Simulation summary

Within MS2, C14 Mn2Ti is found to have a net magnetic moment of 0.12 μB/atom.